First-principles data

Crystal & Case & Functional & Remark & Share of the CBM partial charge density in layer 1 from the bottom [%] & Share of the CBM partial charge density in layer 2 from the bottom [%] & Share of the CBM partial charge density in layer 3 from the bottom [%] & Share of the CBM partial charge density in layer 4 from the bottom [%] \\
\hline
a 4-layer stack of WSi2N4 in AbBcBbA CaAbAaC AbBcBbA BcCaCcB stacking & sites lettered from the bottom, anions in capitals & r²SCAN+rVV10 & not checked against measurements & 0.00 & 0.00 & 0.00 & 100 \\
4L GaSe (AbbA BccB CbbC AccA stacking) & stacking listed bottom to top, anions in uppercase & HSE06 on r²SCAN+rVV10 geometries & not checked against measurements & 19 & 31 & 31 & 19 \\